formula & symmetry & case & functional & result \\
\hline
triclinic NaPO3 & P-1 & absolute temperature 300 K & DFT-r2SCAN & lattice thermal conductivity along the a axis within a single 100 nm grain 3.1 W m⁻¹ K⁻¹; lattice thermal conductivity along the b axis within a single 100 nm grain 1.2 W m⁻¹ K⁻¹ \\
rhombohedral CuAuF6 & R-3 & absolute temperature 300 K & DFT-r2SCAN & lattice thermal conductivity along the a axis within a single 100 nm grain 4.5 W m⁻¹ K⁻¹; lattice thermal conductivity along the b axis within a single 100 nm grain 4.5 W m⁻¹ K⁻¹; phonon thermal conductivity in the c direction inside one 100 nm grain 6.6 W m⁻¹ K⁻¹ \\
hexagonal CsCa(CO3)F & P-62m & absolute temperature 300 K & DFT-r2SCAN & phonon thermal conductivity in the c direction inside one 100 nm grain 2.3 W m⁻¹ K⁻¹ \\
TiGeO4 & P21/c & at 300 K & DFT-r2SCAN & lattice thermal conductivity along the a axis within a single 100 nm grain 4.8 W m⁻¹ K⁻¹; lattice thermal conductivity along the b axis within a single 100 nm grain 4.8 W m⁻¹ K⁻¹; phonon thermal conductivity in the c direction inside one 100 nm grain 5.7 W m⁻¹ K⁻¹ \\
orthorhombic CaH4C4O6 & C2221 & absolute temperature 300 K & DFT-r2SCAN & lattice thermal conductivity along the a axis within a single 100 nm grain 2.1 W m⁻¹ K⁻¹; lattice thermal conductivity along the b axis within a single 100 nm grain 1.9 W m⁻¹ K⁻¹ \\
monoclinic K2Zn2Si8O19 & C2 & absolute temperature 300 K & DFT-r2SCAN & lattice thermal conductivity along the a axis within a single 100 nm grain 1.6 W m⁻¹ K⁻¹ \\
Ag2Al2SnS6 & C2/m & at 300 K & DFT-r2SCAN & lattice thermal conductivity along the a axis within a single 100 nm grain 2.5 W m⁻¹ K⁻¹; lattice thermal conductivity along the b axis within a single 100 nm grain 2.4 W m⁻¹ K⁻¹; phonon thermal conductivity in the c direction inside one 100 nm grain 2.2 W m⁻¹ K⁻¹ \\
SrB2O4 & Pbcn & at 300 K & DFT-r2SCAN & lattice thermal conductivity along the a axis within a single 100 nm grain 2.7 W m⁻¹ K⁻¹; lattice thermal conductivity along the b axis within a single 100 nm grain 10 W m⁻¹ K⁻¹; phonon thermal conductivity in the c direction inside one 100 nm grain 1.9 W m⁻¹ K⁻¹ \\